Simulation summary

With r2SCAN meta-GGA, we obtain for AsTe2 in P-3m1 a volume per atom of 28.0 Å3/atom. Calculations on BiCl6KMn in No. 149 with PBEsol+SOC yield a largest local spin magnetic moment μ_spin of 4.402 μ_B and a largest absolute orbital contribution to an atom's magnetic moment of 0.004 μ_B. Calculations on AsCo4O4P3 in No. 8 with PET-MAD-S 1.6 (machine-learned potential) yield an incompressibility of 159 GPa. With DFT-LDA, we obtain for TiMnCo4Sn2 in P4/nmm a density of states within about 0.4 eV of the Fermi energy of 0.661 states/eV per atom, a spin polarization P close to the Fermi level of 0.05 % and a largest local spin magnetic moment μ_spin of 3.151 μ_B. With r2SCAN meta-GGA, we obtain for NiPtCo6 in P4/nmm a density of states within about 0.4 eV of the Fermi energy of 0.880 states/eV per atom, a spin polarization P close to the Fermi level of -68.74 % and a largest local spin magnetic moment μ_spin of 2.049 μ_B. Calculations on TiTa2S2Se4 in P3m1 with optB88-vdW (remark: doubtful: it includes the strain energy of another functional's geometry) yield a formation energy per atom of -1.05 eV/atom. With r2SCAN meta-GGA, we obtain for AgNi3Sn3 in No. 8 a volume per atom of 17.2 Å3/atom. Calculations on Y2InGa2P5 in I4mm with MACE-MPA-0 (machine-learned potential) (remark: without LO-TO splitting) yield a maximum zone-center phonon frequency (no LO-TO splitting) of 347 cm^-1. With r2SCAN meta-GGA, we obtain for O4Sr in No. 10 a volume per atom of 14.8 Å3/atom. Calculations on CaPb3 in Pm-3m (-1% biaxial strain in the (001) plane) with DFT (PBEsol) yield a strain energy of 0.922 meV atom⁻¹ and a mean in-plane stress (negative in compression) of -0.492 GPa. With DFT (PBEsol), we obtain for AgBiInNi3 in No. 187 (remark: without LO-TO splitting) a maximum zone-center phonon frequency (no LO-TO splitting) of 203 cm^-1. Calculations on Ag2Br4Zn in No. 39 (in the unit cell of Ag2ZnCl4) with DFT (PBEsol) yield a m_e* of 0.25 m_e. With PET-OMat-S (machine-learned potential), we obtain for Al3Hf2Ru in No. 194 a volume per atom of 16.8 Å3/atom. With r2SCAN meta-GGA, we obtain for AsIn4P3 in No. 160 (remark: without LO-TO splitting) a maximum zone-center phonon frequency (no LO-TO splitting) of 331 cm^-1. Calculations on Sr4PSbICl in P-1 (P-1 order) with r2SCAN meta-GGA (remark: doubtful) yield a hole effective mass m_h* harmonically averaged over directions of 0.899 m_e. With r2SCAN meta-GGA, we obtain for AgH6Sb in No. 139 a unit-cell edge length a of 5.254 Å, a cell length c of 7.443 Å, a crystal density of 3.809 g/cc and a mean NN distance of 1.844 Å. With rev-vdW-DF2, we obtain for C4Ge3Si3 in No. 160 a volume per atom of 13.3 Å3/atom. Calculations on TaNb5W4Mo2 in I4mm with r2SCAN meta-GGA yield a formation energy per atom of -0.09 eV/atom. Calculations on pyrochlore Ca2O7Ta2 (under uniaxial strain of +0.5% in the [110] direction) with DFT (PBEsol) yield a m_e* of 0.69 m_e. Calculations on MgMnO6Te in No. 149 (at p = 8 GPa) with DFT (PBEsol) (remark: not the ground state) yield a m_e* of 0.84 m_e. Calculations on CdSbSe2Cl in C2/m with DFT (PBEsol) yield an incompressibility of 32 GPa. With OFR2, we obtain for AlPd6Sb in No. 38 (remark: doubtful: it includes the strain energy of another functional's geometry) a formation energy per atom of -0.50 eV/atom. With LAK, we obtain for Al2In2NP3 in No. 156 (in the unit cell of Ga2Al2NP3) a computed bandgap energy of 0.21 eV. With MACE-MPA-0 (machine-learned potential), we obtain for YZr7 in No. 71 a volume per atom of 24.2 Å3/atom. Calculations on Nb2Sb4Si4TaW in No. 107 with rev-vdW-DF2 yield a density of states within about 0.4 eV of the Fermi energy of 0.308 states/eV per atom. With PET-OMat-S (machine-learned potential), we obtain for FeNiPt2 in No. 2 an incompressibility of 168 GPa. With PET-OMat-S (machine-learned potential), we obtain for RbBaCl3 in R-3 a second-order elastic constant C44 of 4.97 GPa, a Poisson's ratio ν_H in the Hill approximation of 0.348, a longitudinal sound velocity v_l (polycrystalline) of 2.718 km/s, an isotropic aggregate V_S of 1.311 km/s and an elastic Debye temperature θ_D of 127.2 K. Calculations on InSn2Sb3 in Cm with DFT (PBEsol) yield a volume per atom of 34.1 Å3/atom. Calculations on InN2Ti7 in No. 225 with HSE06 hybrid DFT yield a lowest zone-center optical phonon frequency (negative if imaginary) of 113.3 cm^-1. Calculations on Ne in No. 225 with HSE06+D3 yield a Poisson's ratio ν_H in the Hill approximation of 0.301. With SCAN, we obtain for HfZrSnSe6 in P3m1 (at 1.5 GPa) a density of states within about 0.2 eV of the Fermi energy of 0.363 states/eV per atom. With r2SCAN meta-GGA, we obtain for La4Ni3O8 in No. 139 (at p = 6 GPa) a volume strain ε_V of -3.637 %.